At the r2SCAN level, AlTiO3 (R-3) shows a net magnetization of 0.0 μB per atom.